Simulation summary

compound; symmetry; system; theory; remark; result
SiI₃OCH₃ adsorbed on the (101̄2) facet of NbSi₂ with Si as the terminating layer; -; -; RPBE//rev-vdW-DF2; the same calculation in rev-vdW-DF2 missed its lab check; "adsorption energy (negative if bound) 0.33 eV; formation energy (against CH4(g), H2O(g), SiH4(g), HI(g) and H2(g)) -0.83 eV"
Al3Sc; Pm-3m; randomly placed interstitial N atoms, 5.8 per 100 lattice sites; DFT-PBEsol; -; "density 3.12 g/cm³; volume change from the perfect crystal with as many sites (uncertain by 0.5 points or more) 1.5 %"
the gas-phase reaction B(nBu)Cl2 → BCl2 + nBu; -; -; PBE0-D3(BJ); not checked against measurements; "bond dissociation enthalpy at 298 K 417.4 kJ/mol; reaction entropy at 298 K and 1 bar 191 J/(mol K)"
single Ca adatom on a free-standing pristine 1H-NbS₂ monolayer; -; where it lands; rev-vdW-DF2; the same calculation in r2SCAN+rVV10 missed its lab check; distance from the sheet's mid-plane 3.18 Å
a-InGaZnO (In:Ga:Zn = 3:1:1); -; "O atom (of a hydroxyl; neighbours In at 2.20 Å (which has 6 O), In at 2.24 Å (6 O); H at 0.970 Å; 0.97 Å from the defect) at interstitial H (charge -1; as a hydroxyl; nearest metals In at 2.6 Å, In at 2.6 Å, In at 3.2 Å, Ga at 3.3 Å and Zn at 3.7 Å)"; DFT (r2SCAN); "such values missed their lab check; a learned potential made the glass; metals trap two of the electrons, and in HSE06 such forms are almost never as stable as charge +1; the sign means little, as η is near 1"; "quadrupole coupling C_Q of ¹⁷O -6.53 MHz; field-gradient asymmetry η 0.87"
HfF4(100); -; reaction Hf(acnac)* + F* + Hacnac(g) → Hf(acnac)2* + HF(g) (acnac = 4-iminopent-2-en-2-olate) at a top Hf atom (originally bonded to 6 F), 1.52 nm² cell; RPBE//r2SCAN+rVV10; "not checked against measurements; a state may be metastable"; reaction energy of the ligand's uptake 1.78 eV
Σ43 (335)[1-10] symmetric tilt grain boundary in bcc Ta; -; -; RPBE; "not checked against measurements; a lower structure may exist; may depend on the cell's size"; work of separation 4.27 J/m²
Ge-Si scission by HF with HOAc (aqueous, SiGe modeled as the cluster Ge(SiH₃)(OH)₂-SiH₃); -; 3 further explicit waters, etchant at 1 mol/L, its parts already together, associative path; ωB97M-V/C-PCM//B3LYP-D4; "this method missed its lab check; the change with temperature is unreliable; ωB97M-V's barriers for Ge and SiGe are far above those from measured etch rates"; log10 of the Eyring rate per bond in s⁻¹ (80 °C, 1 mol/L of preassociated etchant) -11.5
monocation [In(S₂O₃)(H₂O)₅]⁺ in water solution; -; "octahedral, singlet, ligand bound by 1 S; ligand, in any protonation state: thiosulfate"; B3LYP-D4/C-PCM with 12 explicit outer waters; a structure keeps a stray imaginary mode; "mean bond length from In to the ligand's S 2.522 Å; mean bond length from In to water 2.239 Å; number of hydrogen bonds donated to the outer waters 8; number of hydrogen bonds accepted from the outer waters 5"
a-InGaZnO (In:Ga:Zn = 1:1:4); -; "Ga atom (neighbours O at 1.87, 1.88, 1.94, 1.96 and 2.09 Å; nearest metal Zn at 2.98 Å), defect-free, quenched sample 1"; r2SCAN ΔSCF; "not checked against measurements; a learned potential made the glass"; core-level Ga 2p binding-energy shift (relative to its element's mean in the defect-free film) -0.06 eV
loss of O⁻ from BrO₂ on gas-phase electron attachment to leave neutral BrO; -; -; r2SCAN-D4//ωB97X-D3(BJ); not checked against measurements; thermochemical threshold energy at 0 K 0.87 eV
gas-phase dissociation Pt(CO)2(NCMe)⁻ (in loosely held pieces) → Pt(CO)(NCMe)⁻ + CO; -; NCMe: acetonitrile; ωB97M-V//ωB97X-D3(BJ); not checked against measurements; dissociation energy at 0 K 1.18 eV
indium-doped wurtzite AlN (16.7% of cation sites); -; (0001) film at -2% biaxial strain, one quasi-random Al40In8N48 cell, lowest unconstrained path found for polarization reversal in 48 formula units; DFT (r2SCAN); not checked against measurements; switching barrier 102.6 meV per formula unit
β-Ga2O3 (C2/m) with Ce on 2.5% of the Ga sites (9.5×10²⁰ cm⁻³); -; periodic array of neutral dopants, site beside 6 O, at the undoped r2SCAN lattice, no spin-orbit coupling; LAK on r2SCAN geometries; "not checked against measurements; dopant states pin the Fermi level, so the carrier count is an estimate"; "share of the conduction band edge on Ce 0.4 %; spin splitting of the conduction band edge (minority minus majority) 0.003 eV"
Si(100)-(2×1), with one F on each dimer atom; -; "B atom (in BCl2; bonded to 2 Cl, and to F of the surface) of reacted BCl3 (split into BCl2F (with F from the slab, with no bond to the surface) and Cl (on Si)), coverage 0.85 per nm²"; r2SCAN on r2SCAN+rVV10 geometries; "other products may be lower; less sure, as electrons probably drifted into a level that the hole pulls down"; "Bader charge of B (with the core hole, counting its charge) 1.23 e; adsorbate's gain of Bader electrons with the core hole (which overstates the charge transfer) 0.33"
amorphous In-Zn oxide (In:Zn = 1:1); -; "O atom (bonded to 2 In and 2 Zn; 2.89 Å from the defect) at an O vacancy (charge 0; the missing O was bonded to 1 In and 3 Zn; nearest metals Zn at 1.4 Å, Zn at 1.8 Å, Zn at 1.9 Å, In at 2.3 Å and Zn at 3.0 Å)"; DFT (r2SCAN); "not checked against measurements; a learned potential made the glass; with the core hole its sign may differ"; "initial-state O 1s binding-energy shift (relative to its element's mean in the defect-free film) 0.08 eV; initial-state O 1s binding-energy shift (relative to the same atom without the defect) 0.11 eV"
zirconium mononitride (ZrN); No. 225; substitutional Na on the Zr site (NaZr); DFT (r2SCAN); -; "Bader charge of Na 0.82 e; magnetic moment of Na 0.0 μB; relaxation volume -0.2 Å³; shortest Na-N distance 2.36 Å"
extra F atom at the dangling bond of a C atom bound to three Si atoms near the interface in model 3 of SiO₂ on the (0001) and (000-1) faces of 4H-SiC; -; 0.9 Å into the 4H-SiC from interface 2, the C face, (000-1), of 4H-SiC against SiO2; HISS; "one site in one model; the site was built around H, so may be tight; a lower structure may be missing; a nearby site is lower; a lower state of another sort isn't counted; not checked against measurements"; binding energy (positive if bound) relative to a free F atom (charge -1 before and after) 2.11 eV
clean (0001) surface of ruthenium; -; Si atom (bonded to 3 Ru of the surface) of the adsorbed product of the step SiH2* → SiH* + H* (earlier: SiH4 dissociates at its bond to H, then the fragment gives H to the face), coverage 0.99 per nm²; r2SCAN ΔSCF on r2SCAN+rVV10 geometries; "not checked against measurements; one H had left the Si atom beforehand, which the equation doesn't show; the product may have lower forms"; "core-level Si 2p3/2 binding-energy shift (relative to Si bonded to 4 H in gaseous SiH4, after adding the adsorbate-free surface's work function) -3.64 eV; initial-state part of the Si 2p3/2 shift (relative to Si bonded to 4 H in gaseous SiH4, after adding the adsorbate-free surface's work function) 0.81 eV; final-state (screening) part of the Si 2p3/2 shift (relative to Si bonded to 4 H in gaseous SiH4, after adding the adsorbate-free surface's work function) -4.45 eV"
low-density amorphous structure of InGaZnO₄ at 4.75 grams per cubic centimetre; -; "O atom (of a hydroxyl; neighbours Ga at 1.83 Å (which has 4 O), Zn at 2.01 Å (4 O); H at 0.975 Å; 0.97 Å from the defect) at interstitial H (charge -1; as a hydroxyl; nearest metals Ga at 2.3 Å, Zn at 2.4 Å, In at 2.6 Å, Zn at 2.9 Å and In at 3.0 Å)"; LAK ΔSCF on r2SCAN geometries; "a learned potential made the glass; metals trap two of the electrons, and in HSE06 such forms are almost never as stable as charge +1; without the cell's charged background, about 0.2 eV higher per unit of positive charge"; core-level O 1s binding-energy shift (relative to its element's mean in the defect-free film) 1.46 eV
aqueous cleavage of the Ge-O bond of Ge(OH)3-OSiH3 (a cluster model of SiGe's oxide) by two HF; -; 3 further explicit waters, etchant at 1 mol/L, its parts already together, associative path; ωB97M-V/SMD//B3LYP-D4; this method missed its lab check; "gas-phase electronic part of the Gibbs energy barrier at 25 °C -52.7 kJ/mol; continuum solvation part of the Gibbs energy barrier at 25 °C 17.8 kJ/mol; zero-point part of the Gibbs energy barrier at 25 °C 11.9 kJ/mol; thermal enthalpy part of the Gibbs energy barrier at 25 °C -4.0 kJ/mol; entropic (-TΔS) part of the Gibbs energy barrier at 25 °C 65.9 kJ/mol"
cluster of 4 Ni atoms on the bare AlN(101̄0) surface; -; unreacted with the surface; r2SCAN+rVV10; "this method missed its lab check; the flat form isn't level"; energy of the heaped or upright form less the flat-lying form 0.07 eV
bond-cleaving attack of HF, accompanied by AcOH, on the Si–N bond of the Si3N4 cluster model Si(NHSiH₃)₃-NH₂ in water; -; 3 further explicit waters, etchant at 1 mol/L, its parts already together, associative path; ωB97M-V/SMD//B3LYP-D4; this method missed its lab check; "electronic energy of the reactant complex relative to the separated reactants -75.4 kJ/mol; electronic energy of the first transition state relative to the separated reactants (Si-F forms) -67.1 kJ/mol; electronic energy of the intermediate relative to the separated reactants (adduct) -132.9 kJ/mol; electronic energy of the second transition state relative to the separated reactants (Si-N breaks) -87.1 kJ/mol; electronic energy of the product complex relative to the separated reactants -138.3 kJ/mol"
amorphous SiO2 with 4.1 OH per nm²; -; "reaction [C4H9O3P]H* + MoCl5 → [C4H9O3P]MoCl4* + HCl at a full inhibitor layer of butylphosphonic acid (bound by BuPO3H2 + OH* → PC4H10O3* + H2O; 3.4 per nm²), 1.45 nm² cell, gas at 10 Pa"; transition-state theory on r2SCAN+rVV10; "not checked against measurements; a chelated product may be lower; an unconfirmed saddle; one patch of a glass that a learned potential made; the slab has a lower form; with estimated vibrations"; log10 of the reverse rate constant in s⁻¹ (400 °C) 7.8